Q: What does DFT (LDA) give for a sheet of ordered SnSe0.5Te0.5 (remark: doubtful)?
A: The average electron effective mass is 0.11 m₀.

Q: What does DFT-r2SCAN give for Hf3Co4Ge4 (Immm)?
A: The ΔEf is -0.5 eV per atom.